{"formula": "amorphous In-Ga-Zn-O (In:Ga:Zn = 2:1:3)", "case": "O atom (bonded to 4 Zn; 3.36 Å from the defect) at interstitial H (charge -1; as a hydroxyl; nearest metals Zn at 2.5 Å, In at 2.7 Å, Zn at 2.7 Å, Zn at 2.8 Å and In at 3.1 Å)", "xc": "r²SCAN", "remark": "such values missed their lab check; a learned potential made the glass; metals trap two of the electrons, and in HSE06 such forms are almost never as stable as charge +1; includes a lasting rearrangement of the glass", "electric quadrupole coupling constant C_Q of the O-17 nucleus [MHz]": 1.38, "electric field gradient asymmetry parameter": 0.72}
{"formula": "amorphous SiO2 with 4.1 F per nm²", "case": "etch step (*O)SiF3 + FNO(g) → *ONO + SiF4(g) (FNO breaking the last Si-O back bond; once the site has reacted with 2 HF), at the Si that starts bonded to F at 1.56, F at 1.57, F at 1.57 and O at 1.60 Å, whose 1.60 Å bond breaks, 1.45 nm² cell", "xc": "RPBE//r²SCAN+rVV10", "remark": "r2SCAN+rVV10 missed its lab check on barriers; a better way to the gas may need less; a lower path may exist; one patch of a glass that a learned potential made; one site of one small amorphous model; the surface is metastable, as it has a lower form", "overall activation energy (maximum energy rise from any state to any later state, desorption included) [eV]": 1.22}
{"formula": "amorphous In-Ga-Zn-O (In:Ga:Zn = 1:3:6)", "case": "Zn atom (bonded to 5 O; to 4 O without the defect; 2.51 Å from the defect) at an O vacancy holding two H (charge +2; as one H on metal and a hydroxyl; the missing O was bonded to 2 Ga and 1 Zn; nearest metals Ga at 1.8 Å, Ga at 1.9 Å, Zn at 2.6 Å, Zn at 3.2 Å and Ga at 3.4 Å)", "xc": "r²SCAN", "remark": "not checked against measurements; a learned potential made the glass; without the cell's charged background, about 0.2 eV higher per unit of positive charge; with the core hole its sign may differ", "Zn 1s binding energy shift in the initial-state approximation, relative to the Zn mean in the pristine film [eV]": 0.05, "initial-state ΔBE(Zn 1s) vs. the same atom without the defect [eV]": 0.45}
{"formula": "zircon-type HfSiO4", "case": "(B(Si)–Y(Hf)) defect complex, charge -1, spin 1/2, about Cs symmetry, nucleus: O with 1 B at 1.48 Å, 1 Hf at 2.20 Å and 1 Y at 2.44 Å, with the most spin", "xc": "DD-PBE0 on HSE06 geometries", "remark": "the sign means little, as η is near 1", "electric quadrupole interaction constant eQV_zz/h of O-17 [MHz]": 9.01}
{"formula": "diamond (C)", "case": "(S(C)–H(i)) defect complex, charge -1, Cs symmetry, local vibrational mode: the 3rd highest of 3, a bend or wag of H across its bond to S", "xc": "r²SCAN", "proportion of the vibrational mode's kinetic energy localised on the hydrogen of the defect": 0.92, "angle of the mode eigenvector to a ⟨111⟩ axis at the defect's hydrogen atom [°]": 20}
{"formula": "baddeleyite-type HfO2", "case": "(Si(Hf)–Li(i)) defect complex, in its lowest form at each charge", "xc": "HSE06", "remark": "not checked against measurements", "lowest eigenvalue of the elastic dipole tensor in charge state -1, with the Fermi level at the VBM (positive for lattice expansion) [eV]": 6.5, "intermediate principal double-force moment of the defect (elastic dipole, positive = expansive), charge -1, Fermi level at the top of the valence band [eV]": 9.8, "elastic dipole tensor, max. principal value (q = -1, EF at VBM, > 0 for expansion) [eV]": 21.6}
{"formula": "HF2⁻-mediated Sn–O bond cleavage in the Sn(OH)3-OSi(OH)3 cluster model of tin silicate in aqueous solution", "case": "3 further explicit waters, etchant at 1 mol/L, a path on which the metal first binds the new group", "xc": "PBE0-D3(BJ)/SMD//B3LYP-D4", "remark": "this method missed its lab check; includes the metal's uptake of water; the metal may hold too few waters; forms with a further bridge, which can be much lower, were left out", "free energy of the pre-reaction complex with respect to the isolated reactants at 25 °C [kJ mol⁻¹]": -49.4, "ΔG‡ of TS2 measured from the separated reactants at 25 °C (Sn–F formation with 2 H transfers) [kJ mol⁻¹]": -26.9, "free energy of intermediate 2, with the bond unbroken and a new non-aqua ligand on the metal centre, relative to the isolated reactants at 25 °C [kJ mol⁻¹]": -67.3, "TS3 free energy vs. free reactants (Sn-O bond rupture, 25 °C) [kJ mol⁻¹]": -47.6}
{"formula": "ZrO2, tetragonal, S.G. P42/nmc, cation sites 6.25% Mg and 6.25% Mo", "case": "stress-free, one quasi-random Zr28Mg2Mo2O64 cell", "xc": "HSE06 on r²SCAN+rVV10 geometries", "remark": "the same calculation in r2SCAN+rVV10 missed its lab check", "total energy difference with respect to the polar Pca2_1 polymorph [meV per formula unit]": -5.5}
{"formula": "4H-SiC", "case": "boron replacing silicon adjacent to vanadium replacing silicon, 4H polytype, charge -1, spin 1/2, on the hexagonal site of Si and the quasi-cubic site of Si, about C1 symmetry, nucleus: Si with 4 C at 1.85 to 1.89 Å, 3.11 Å from the atom with the most spin", "xc": "HSE06", "remark": "the isotropic part lacks core polarization", "smallest-magnitude principal value of the ²⁹Si hyperfine tensor [MHz]": -30.8, "median-magnitude eigenvalue of A(²⁹Si) [MHz]": -31.2, "largest-magnitude principal value of the ²⁹Si hyperfine tensor [MHz]": -36.8}
{"formula": "polar Pca2₁ ZrO2 containing Nd on 6.25% of cation sites together with compensating O-site vacancies on 1.56% of O sites", "case": "(001) film at 0% biaxial strain, one quasi-random Zr30Nd2O63 cell", "xc": "r²SCAN", "remark": "not checked against measurements", "mean static dielectric constant at fixed strain": 26.7, "low-frequency dielectric constant along the growth direction at constant strain": 29.6, "average ion-clamped dielectric constant ε∞": 4.97, "static dielectric constant along the long a axis at fixed strain": 22.3, "clamped static relative permittivity along b": 28.1, "static relative permittivity εr along the polar c-axis at constant strain": 29.6}
{"formula": "amorphous InGaZnO4 with a low mass density of 5.53 g cm⁻³", "case": "In atom (neighbours O at 2.05, 2.18, 2.20 and 2.31 Å; nearest metal Zn at 3.04 Å; 1.93 Å from the defect) with the most spin in its sphere at an O vacancy with one H 2.4 Å away (charge 0; as H on metal; the missing O was bonded to 2 In and 1 Zn; the metals nearest to the vacant site are In at 1.9 Å, In at 2.3 Å, Zn at 2.4 Å, In at 3.2 Å and Zn at 3.3 Å)", "xc": "LAK on r²SCAN geometries", "remark": "a learned potential made the glass; this form is never the stable one in HSE06", "local s spin magnetization inside the PAW sphere [electrons]": 0.159, "l = 1 projected spin population in the atom's PAW augmentation sphere [electrons]": 0.106, "d-projected spin population within the atomic PAW sphere [electrons]": -0.001}
{"formula": "Ni (100) surface, no adsorbates", "case": "etch step CH3F(g) → CH3 (on 2 Ni) + F (on 2 Ni) (CH3F breaking its C-F bond), 0.96 nm² cell", "xc": "RPBE//r²SCAN+rVV10", "remark": "not checked against measurements; a lower path may exist", "intrinsic barrier from the adsorbed state [eV]": 1.11, "apparent activation barrier relative to the separated reactants [eV]": 1.36, "Eb,rev [eV]": 1.86, "overall barrier height, max(Ej − Ei) for state j after state i [eV]": 1.36}
{"formula": "O vacancy in amorphous In-Ga-Sn-Zn oxide (In:Ga:Sn:Zn = 2:1:1:2)", "case": "mean over sites", "xc": "DD-PBE0", "remark": "a learned potential made the glass; not checked against measurements; only 11 of 24 sites gave a value; in r2SCAN it would probably ionise first at most sites; a larger cell would probably lower r2SCAN's barrier at most sites", "minimum single-hop barrier for vacancy migration, q = 0 [eV]": 2.00}
{"formula": "silicon-rich a-SiN:H ([H] = 13 at.%, cell composition Si52N56H16)", "case": "reaction Si-H + HBr → Si-Br + H2 of one molecule with one Si-H bond, at one 1.48 Å bond picked for a low transition state, with the attacked Si bonded to 1 H and 3 N, and the leaving H to 1 Si, before the molecule comes", "xc": "r²SCAN+rVV10", "remark": "the glass is a bond-switching model", "attacked-Si Bader charge [e]": 2.98, "net atomic charge of the leaving H from Bader analysis [e]": -0.67}
{"formula": "initially adsorbate-free monoclinic WO3(001) after uptake of 5.5 HBr per nm²", "case": "1.08 nm² cell", "xc": "r²SCAN+rVV10", "E_vac(modified) − E_vac(unmodified), each relative to the potential deep in the slab [eV]": -0.19}
{"formula": "Ga vacancy near the HfO2/GaN(0001) interface", "case": "3.5 Å into the GaN from interface 1, the Ga face, (0001), of GaN against HfO2, at a site bonded to 4 N", "xc": "HSE06", "remark": "one site in one model; this method missed its lab check", "effective electron correlation energy, U_eff, of the defect in charge state -2 [eV]": 0.48}
{"formula": "amorphous In-Ga mixed oxide with a molar In-to-Ga ratio of 1:2", "case": "O atom (bonded to 1 In and 2 Ga; 3.85 Å from the defect) at an O vacancy (charge +2; the missing O was bonded to 2 In and 1 Ga; nearest metals In at 2.1 Å, Ga at 2.2 Å, In at 2.5 Å, In at 2.9 Å and In at 3.1 Å)", "xc": "r²SCAN", "remark": "not checked against measurements; a learned potential made the glass; includes a lasting rearrangement of the glass; without the cell's charged background, about 0.2 eV higher per unit of positive charge; with the core hole its sign may differ", "O 1s binding energy shift in the initial-state approximation, relative to the O mean in the pristine film [eV]": -0.23, "initial-state ΔBE(O 1s) vs. the same atom without the defect [eV]": -0.18}
{"formula": "bare NiSi(010), in the setting Pnma, whose b is the shortest axis", "case": "Si atom (in C3H10NSi; bonded to N and 3 C) of reacted SiMe3(NHSiMe3) (split into C3H9Si (on Si) and C3H10NSi (on Si)), coverage 0.44 per nm²", "xc": "RPBE ΔSCF on r²SCAN+rVV10 geometries", "remark": "its lab check passed, but had no case like this; the thin slab distorts; the surface is metastable, as it has a lower form; other products may be lower", "Si 2p3/2 binding energy (referenced to the Fermi level, calibrated to one measured line) [eV]": 100.43, "Si 2p3/2 core-level shift with respect to the substrate line [eV]": 0.75}
{"formula": "Ge impurity at the Σ5 (210)[001] symmetric tilt grain boundary in face-centered cubic Rh", "case": "substituting for Rh 1.8 Å from the boundary plane, one solute atom per 0.81 nm²", "xc": "r²SCAN", "remark": "this method missed its lab check", "segregation energy relative to a substitutional site in bulk Rh (negative = favorable segregation) [eV]": -0.12}
{"formula": "m-ZrO2", "case": "(Cl(O)–Mg(Zr)) defect complex, charge -1, on the O site with 3 Zr at 2.05 to 2.16 Å, atom: Mg with 5 O at 1.95 to 2.24 Å and 1 Cl at 2.32 Å, part of the defect", "xc": "HSE06 ΔSCF on r²SCAN geometries", "remark": "such values missed their lab check, which had only other elements; the frozen core may make Mg's shifts 10 to 20% too large", "Mg 2p core-level binding energy shift relative to substitutional Mg on the Zr site in charge state -2 [eV]": -0.09}
{"formula": "Pd adatom on MnP-structured PdSi(001) with Si termination", "case": "ideal cut, lowest-energy termination", "xc": "r²SCAN", "remark": "this method missed its lab check on pure metals' adatoms; its lowest form is 2 × Si vacancy plus 2 × Si adatom plus Pd adatom; a lower path may exist; a lower form of the defect may exist; may depend on the cell's size; this ideal face wouldn't be stable in equilibrium", "migration energy barrier in the [010] direction [eV]": 1.27, "migration barrier along [010] relative to the lowest metastable state on the path [eV]": 1.13, "relative saddle energy (path ∥ [010], unreconstructed defect taken as zero) [eV]": 0.67, "migration barrier across [010] [eV]": 1.70, "energy barrier for migration transverse to [010] from the lowest metastable minimum on the path [eV]": 1.25, "saddle-point energy Esp for jumps transverse to [010], measured from the unreconstructed defect [eV]": 1.10}
{"formula": "decomposition of surface-bound N2H4 to surface-bound NH2NH and H on Ru(0001) with 9.8 coadsorbed CO per nm²", "case": "1.02 nm² cell", "xc": "rev-vdW-DF2", "remark": "this method missed its lab check on clean surfaces' barriers; any barrier to entering the layer is left out", "energy of the activated complex relative to the reactant in the gas phase [eV]": -1.12}
{"formula": "amorphous In-Ga mixed oxide with a molar In-to-Ga ratio of 1:1", "case": "O atom (bonded to 1 In and 2 Ga; 2.08 Å from the defect) at an O vacancy holding two H (charge +2; as one H on metal and a hydroxyl; the missing O was bonded to 2 In and 1 Ga; nearest metals Ga at 1.8 Å, In at 2.3 Å, In at 2.9 Å, In at 3.7 Å and Ga at 3.7 Å)", "xc": "LAK on r²SCAN geometries", "remark": "such values missed their lab check; a learned potential made the glass; the sign means little, as η is near 1", "electric quadrupole coupling constant C_Q of the O-17 nucleus [MHz]": -3.11}
{"formula": "FE PbZr0.5Ti0.5O3 (tetragonal, P4mm, (001) orientation) between the Ir-terminated faces of two IrAl(001) electrodes shorted together", "case": "17 cation planes thick, ending in (Zr,Ti)O2, ordered alloy, CsCl-type IrAl strained to fit the film, abrupt single-domain model", "xc": "HSE06 band edges on the r²SCAN+rVV10 line-up", "remark": "this method missed its lab check; the electrode is strained by up to 5.7%; sensitive to the k-mesh; carriers spilled into the film in r2SCAN+rVV10, so barriers and fields reflect a pinned band edge, not the interface", "Schottky barrier for electrons ΦBn (P away from the contact) [eV]": 1.42, "electron barrier height for polarization directed toward the interface [eV]": 0.03, "EF − EV at the interface that the polarisation points away from [eV]": 2.14, "hole SBH at the interface on the head side of the polarization vector [eV]": 3.52}